MGGAC run on Y₂Ga₂Se (R3̄m), under biaxial strain of +3% in the (0001) plane, other dimensions fixed finished: density of states within about 0.2 eV of the Fermi level = 0.202 states/eV per atom
rev-vdW-DF2 run on TaS2 (R-3m), at 2 GPa finished: density of states within about 0.2 eV of the Fermi level = 0.486 states/eV per atom, mean Fermi velocity = 5.375 10⁵ m/s
TPSS run on BaTlO₃ (Pm3̄m) finished: density of states within about 0.2 eV of the Fermi level = 0.388 states/eV per atom
OFR2 run on Hf2MoPb (P4/mmm) finished: density of states within about 0.2 eV of the Fermi level = 0.450 states/eV per atom, mean Fermi velocity = 4.557 10⁵ m/s
HSE run on CaLa2Se3 (P-3m1) finished: density of states within about 0.2 eV of the Fermi level = 0.296 states/eV per atom
r²SCAN run on SrPd₅Ge₂ (Immm), under 3 GPa pressure finished: density of states within about 0.2 eV of the Fermi level = 0.392 states/eV per atom
SCAN+rVV10 run on Ta₂Cr₃C₂N₃ (P3m1), under biaxial strain of -2.25% in the (0001) plane, other dimensions fixed finished: density of states within about 0.2 eV of the Fermi level = 0.214 states/eV per atom, energy relative to the unstrained cell = 26.18 meV/atom, mean in-plane stress, positive in tension = -20.72 GPa
HSE run on Hf₃C₂ (P4/mbm) (remark: doubtful) finished: density of states within about 0.2 eV of the Fermi level = 0.502 states/eV per atom
HSE run on hexagonal zirconium(II) oxide, under 20 GPa pressure finished: density of states within about 0.2 eV of the Fermi level = 0.012 states/eV per atom
r²SCAN run on Ti₄MoGeSi₂ (Imm2), under biaxial strain of +2.4% in the (001) plane finished: density of states within about 0.2 eV of the Fermi level = 0.579 states/eV per atom, energy relative to the unstrained cell = 9.069 meV/atom, mean in-plane stress, positive in tension = 3.859 GPa
r²SCAN run on Fe₂Pd₅Ni₃ (C2/m) finished: density of states within about 0.2 eV of the Fermi level = 0.774 states/eV per atom, spin polarisation near the Fermi level = -66.49 %, largest spin moment on one atom = 3.253 μB
r2SCAN+rVV10 run on Zr₂WTe₆ (C2/m) finished: density of states within about 0.2 eV of the Fermi level = 0.661 states/eV per atom
HLE17 run on ordered FeTe₀.₅Se₀.₅S (Pm), under biaxial strain of +1% in the (100) plane finished: density of states within about 0.2 eV of the Fermi level = 0.178 states/eV per atom
SCAN run on Sc2PdSb3 (P-4m2) (remark: doubtful) finished: density of states within about 0.2 eV of the Fermi level = 0.601 states/eV per atom
r²SCAN run on Ir₂PtPd (P4/mmm), lattice fixed to that of Ir₂PtNi finished: density of states within about 0.2 eV of the Fermi level = 0.990 states/eV per atom, mean Fermi velocity = 4.584 10⁵ m/s
WC run on Ti₃Ru₂Ga₃ (P6̄2m) finished: density of states within about 0.2 eV of the Fermi level = 0.693 states/eV per atom
DFT-LDA run on PdCu₈ (I4/mmm), under uniaxial strain of +2.4% in the [001] direction, other dimensions fixed (remark: doubtful: the k-mesh, or the interpolation on it, may be too coarse) finished: density of states within about 0.2 eV of the Fermi level = 0.283 states/eV per atom
GGA-PBEsol run on tetragonal rutile vanadium(IV) oxide, -1.5% strain applied along the [110] axis finished: density of states within about 0.2 eV of the Fermi level = 0.496 states/eV per atom, spin polarisation near the Fermi level = 86.83 %, largest spin moment on one atom = 1.033 μB, energy relative to the unstrained cell = 3.475 meV/atom, uniaxial stress, positive in tension = -7.400 GPa
DFT-LDA run on L12 Pt₃In (Pm3̄m), -0.8% strain applied along the [110] axis finished: density of states within about 0.2 eV of the Fermi level = 0.730 states/eV per atom, mean Fermi velocity = 4.043 10⁵ m/s, energy relative to the unstrained cell = 0.749 meV/atom, uniaxial stress, positive in tension = -1.992 GPa
r²SCAN run on ZnNiN (P4/mmm), on the lattice of MgNiN (remark: doubtful: the average over energy may be far from the value at the Fermi level itself, and can even change the other way) finished: density of states within about 0.2 eV of the Fermi level = 0.483 states/eV per atom
r2SCAN+SOC run on D022 titanium trialuminide finished: density of states within about 0.2 eV of the Fermi level = 0.410 states/eV per atom
AM05 run on Nb3Au2 (I4/mmm), +1% biaxial strain in the (001) plane finished: density of states within about 0.2 eV of the Fermi level = 0.680 states/eV per atom
SCAN run on LaRe₂B₂ (I4/mmm) finished: density of states within about 0.2 eV of the Fermi level = 0.429 states/eV per atom
PBEsol+SOC run on Pd₅Cu₂Sb (I4/mmm) finished: density of states within about 0.2 eV of the Fermi level = 0.450 states/eV per atom
r2SCAN+SOC run on hexagonal dipalladium silicide, under biaxial strain of -1% in the (112̄0) plane finished: density of states within about 0.2 eV of the Fermi level = 0.198 states/eV per atom
r2SCAN+rVV10 run on Hf₄Ni₃ (P6/mmm), lattice fixed to that of Ta₄Ni₃ finished: density of states within about 0.2 eV of the Fermi level = 0.597 states/eV per atom
PBEsol+SOC run on DyCu3B2 (P6/mmm) (remark: doubtful) finished: density of states within about 0.2 eV of the Fermi level = 1.461 states/eV per atom
LAK run on Al₃BN₂P₂ (P3m1) finished: density of states within about 0.2 eV of the Fermi level = 0.018 states/eV per atom
DFT-LDA run on tetragonal dimolybdenum boride (I4/mcm), under biaxial strain of +3% in the (100) plane finished: density of states within about 0.2 eV of the Fermi level = 0.697 states/eV per atom
AM05 run on MnP-type molybdenum monoarsenide, +1.5% strain applied along the [010] axis finished: density of states within about 0.2 eV of the Fermi level = 0.594 states/eV per atom
WC run on Hf₄C₂AsSe (P6̄m2) finished: density of states within about 0.2 eV of the Fermi level = 0.324 states/eV per atom
GGA-PBEsol run on Ti₃Fe₄Ga (P4/mmm), under biaxial strain of +3% in the (001) plane (remark: doubtful) finished: density of states within about 0.2 eV of the Fermi level = 0.698 states/eV per atom